Calculated properties

Compound  Symmetry  Theory  Result  lab value
BeIn6As4Se4  F-43m  r2SCAN+rVV10  density 5.42 g/cm³; energy above competing phases 16 meV/atom; cohesive energy 3.38 eV/atom  -
IrGe<sub>2</sub>  Cmce  r2SCAN+rVV10  density 11.48 g/cm³; energy above competing phases 36 meV/atom; cohesive energy 5.47 eV/atom; states at Fermi level 0.33 per eV per atom  -
KHf<sub>4</sub>N<sub>5</sub>  R-3m  r2SCAN  density 10.57 g/cm³; energy above competing phases 23 meV/atom; cohesive energy 6.73 eV/atom; states at Fermi level 0.15 per eV per atom  -
YBeSi  P6<sub>3</sub>/mmc  PBEsol  density 4.10 g/cm³; energy above competing phases -40 meV/atom; states at Fermi level 0.46 per eV per atom  -
In<sub>4</sub>Se<sub>3</sub>  Pnnm  r2SCAN  density 5.77 g/cm³; energy above competing phases 18 meV/atom; cohesive energy 3.02 eV/atom  -
Zn2Hf(CN2)N2  P-3m1  r2SCAN  density 6.41 g/cm³; cohesive energy 5.07 eV/atom  -
HfSnO<sub>4</sub>  Cmmm  r2SCAN  density 8.09 g/cm³; energy above competing phases 26 meV/atom; cohesive energy 6.31 eV/atom  -
NdSbSe  Pnma  r2SCAN+rVV10  density 6.96 g/cm³; energy above competing phases 120 meV/atom  -
alpha-V<sub>3</sub>S  -  r2SCAN  density 6.15 g/cm³; energy above competing phases 43 meV/atom; cohesive energy 4.86 eV/atom; states at Fermi level 0.76 per eV per atom  -
Li3La3Bi4  I-43d  r2SCAN  density 7.83 g/cm³; energy above competing phases 174 meV/atom; cohesive energy 3.45 eV/atom  -
Ir<sub>2</sub>Pt  P-3m1  r2SCAN  density 22.03 g/cm³; energy above competing phases 47 meV/atom; cohesive energy 6.57 eV/atom; states at Fermi level 1.11 per eV per atom  -
PdAgAu  I41/amd  r2SCAN  density 13.80 g/cm³; energy above competing phases -2 meV/atom; cohesive energy 3.57 eV/atom; states at Fermi level 0.25 per eV per atom  -
NaAgZn4Sc2O8  P-3m1  r2SCAN  density 5.17 g/cm³; energy above competing phases 3 meV/atom; cohesive energy 4.76 eV/atom  -
low-temperature monoclinic BaBiO3  P21/c  r2SCAN  density 7.90 g/cm³; energy above competing phases -21 meV/atom; cohesive energy 4.56 eV/atom  BaBiO3 (orthorhombic): density 7.88 g/cm³
NaLa<sub>2</sub>BiSeS  R3m  rev-vdW-DF2  density 5.31 g/cm³; energy above competing phases 91 meV/atom  -
Mg<sub>4</sub>Si<sub>6</sub>O<sub>6</sub>N<sub>6</sub>Te  P-43m  r2SCAN  density 3.03 g/cm³; energy above competing phases 99 meV/atom; cohesive energy 5.58 eV/atom  -
Li<sub>4</sub>Bi<sub>3</sub>  I4/mmm  vdW-DF3-opt2  density 6.50 g/cm³; energy above competing phases 39 meV/atom; states at Fermi level 0.21 per eV per atom  -
Cu4Sn3Ge  P-6m2  r2SCAN  density 7.97 g/cm³; energy above competing phases 57 meV/atom; cohesive energy 3.60 eV/atom; states at Fermi level 0.31 per eV per atom  -
PaB<sub>4</sub>  P4/mbm  r2SCAN  density 9.02 g/cm³; energy above competing phases -150 meV/atom; cohesive energy 6.87 eV/atom; states at Fermi level 0.47 per eV per atom  -
Sc<sub>5</sub>Zr<sub>4</sub>TiCo<sub>5</sub>Ni<sub>5</sub>As<sub>10</sub>  R3m  r2SCAN  density 6.81 g/cm³; energy above competing phases 40 meV/atom; cohesive energy 5.07 eV/atom  -
monoclinic ZnSiO<sub>3</sub> pyroxene  -  r2SCAN  density 4.24 g/cm³; energy above competing phases 28 meV/atom; cohesive energy 5.40 eV/atom  ZnSiO3 (ilmenite, R-3): density 5.253 g/cm³ (X-ray density, powder X-ray diffraction)
NiCuAl<sub>3</sub>  P-3m1  r2SCAN  density 4.82 g/cm³; energy above competing phases -12 meV/atom; cohesive energy 4.32 eV/atom; states at Fermi level 0.18 per eV per atom  -
Li<sub>3</sub>MgHf<sub>12</sub>N<sub>16</sub>  Im-3m  r2SCAN  density 11.27 g/cm³; energy above competing phases 12 meV/atom; cohesive energy 6.80 eV/atom; states at Fermi level 0.11 per eV per atom  -
Li<sub>2</sub>CoGa  I-4m2  r2SCAN  density 4.53 g/cm³; energy above competing phases 149 meV/atom; cohesive energy 2.77 eV/atom; states at Fermi level 0.38 per eV per atom  -
Cs<sub>3</sub>In<sub>10</sub>Sb<sub>7</sub>  Cc  r2SCAN+rVV10  density 5.67 g/cm³; energy above competing phases -4 meV/atom; cohesive energy 2.78 eV/atom  -
Bi<sub>2</sub>Po<sub>5</sub>  R-3m  r2SCAN+D4  density 9.57 g/cm³; energy above competing phases 79 meV/atom; states at Fermi level 0.57 per eV per atom  -
Fe<sub>2</sub>TiO<sub>5</sub>  P-1  r2SCAN+U  density 4.74 g/cm³; energy above competing phases 35 meV/atom  Fe2TiO5 (pseudobrookite, Cmcm): density 4.36 g/cm³
LiPt<sub>5</sub>Cu<sub>2</sub>Zn<sub>2</sub>H<sub>2</sub>  P4/mmm  PBEsol  density 14.85 g/cm³; energy above competing phases 102 meV/atom; states at Fermi level 0.25 per eV per atom  -
perovskite CaIrO<sub>3</sub>  -  r2SCAN  density 8.15 g/cm³; energy above competing phases 39 meV/atom; cohesive energy 5.41 eV/atom; states at Fermi level 0.32 per eV per atom  -
cubic K<sub>2</sub>SiF<sub>6</sub>  Fm-3m  r2SCAN  density 2.82 g/cm³; energy above competing phases -73 meV/atom; cohesive energy 4.71 eV/atom  density 2.668 g/cm³ (hieratite, calculated from unit cell, X-ray)
Mg<sub>3</sub>Zr<sub>12</sub>N<sub>16</sub>  R-3m  r2SCAN  density 5.98 g/cm³; energy above competing phases 230 meV/atom; cohesive energy 6.42 eV/atom; states at Fermi level 0.26 per eV per atom  -
Si3O6S  Cmm2  r2SCAN+rVV10  density 2.08 g/cm³; energy above competing phases 56 meV/atom; cohesive energy 6.16 eV/atom  -